CoAg2AuIn2 (P3m1) (lattice parameters set to CoAg2CuIn2 values) was studied in PBEsol, where its density of states within about 0.2 eV of the Fermi level equals 0.640 states/eV per atom, its spin polarisation near the Fermi level equals -46.75 % and its largest spin moment on one atom equals 0.743 μB. SiMnSe4 (C2/m) (biaxially strained by -1% in the (100) plane) was studied in HSE06, where its density of states within about 0.2 eV of the Fermi level equals 0.100 states/eV per atom, its spin polarisation near the Fermi level equals 76.83 % and its largest spin moment on one atom equals 3.681 μB. Ni2PtAl3 (P3m1) ((10-10)-plane biaxial strain: +1%, cell clamped out of plane) was studied in HLE17, where its density of states within about 0.2 eV of the Fermi level equals 0.442 states/eV per atom. V4AuAlB2 (P-6m2) (on the lattice of V4AuAlC2) was studied in LDA, where its density of states within about 0.2 eV of the Fermi level equals 0.444 states/eV per atom. AgTmS2 (R-3m) (on the lattice of KTmS2) was studied in HSE06 (remark: doubtful: the cells may be in different spin or electronic states, so their differences needn't come from the stated change), where its density of states within about 0.2 eV of the Fermi level equals 1.000 states/eV per atom, its spin polarisation near the Fermi level equals -92.89 % and its largest spin moment on one atom equals 1.715 μB. Mg2Au2Ga (Immm) was studied in WC, where its density of states within about 0.2 eV of the Fermi level equals 0.280 states/eV per atom. β-diplatinum silicide (+1.5% [1-100]/[11-20] shear strain) was studied in r2SCAN, where its density of states within about 0.2 eV of the Fermi level equals 0.198 states/eV per atom, its energy relative to the unstrained cell equals 0.074 meV/atom and its shear stress equals 0.118 GPa. CdGeP2 (cadmium germanium phosphide) (P-4m2) (lattice parameters set to CdSnP2 values) was studied in BLYP, where its density of states within about 0.2 eV of the Fermi level equals 0.237 states/eV per atom and its mean Fermi velocity equals 2.876 10⁵ m/s. Hf2Ir3Ni4 (C2/m) was studied in PBEsol, where its density of states within about 0.2 eV of the Fermi level equals 0.922 states/eV per atom. Mo4IrRhCu2 (P4/mmm) (biaxially strained by -4.5% in the (001) plane) was studied in r2SCAN, where its density of states within about 0.2 eV of the Fermi level equals 0.857 states/eV per atom, its energy relative to the unstrained cell equals 82.40 meV/atom and its mean in-plane stress, positive in tension equals -23.26 GPa. Within PBEsol, MnAu5 (Cmmm) is found to have a density of states within about 0.2 eV of the Fermi level of 0.390 states/eV per atom, a spin polarisation near the Fermi level of -21.98 %, a shear modulus (Hill average) of 30.55 GPa, a Young's modulus (Hill average) of 86.25 GPa, a largest spin moment on one atom of 4.123 μB and a Poisson's ratio (Hill average) of 0.412. Within r2SCAN, Sc2ZnSb4 (P-4m2) (+0.8% biaxial strain in the (001) plane) (remark: doubtful: the k-mesh, or the interpolation on it, may be too coarse) is found to have a density of states within about 0.2 eV of the Fermi level of 0.320 states/eV per atom.